Sc2SbTe in P63/mmc, (11-20)-oriented surface, 6.1 Å thin film
functional: PBEsol
surface energy γ: 1.06 J m⁻²

half-Heusler ZrRuSb, (110)-oriented surface, 19.9 Å thin film
functional: LDA
remark: doubtful: it includes the strain energy of another functional's geometry
surface energy γ: 1.70 J m⁻²

V3PO7 in R3m, (11-20)-oriented surface, 4.0 Å thin film
functional: HSE06
surface energy γ: 1.68 J m⁻²

Ba5Mg4Ga in P4/mmm, (101)-oriented surface, 8.1 Å thin film
functional: SG4
remark: doubtful: it includes the strain energy of another functional's geometry
surface energy γ: 0.51 J m⁻²